{"compound": "triclinic Ga3P3Te4Se2", "space_group": "No. 2", "method": "PET-OMAD-S (machine-learned potential)", "G_VRH [GPa]": 26.21, "isotropic Young's modulus in the Voigt–Reuss–Hill (VRH) scheme [GPa]": 68.05, "ν_VRH": 0.298, "longitudinal sound velocity vl (polycrystalline) [km s⁻¹]": 3.888, "isotropic aggregate VS [km s⁻¹]": 2.085, "elastic-constant Debye temperature TD [K]": 246.4}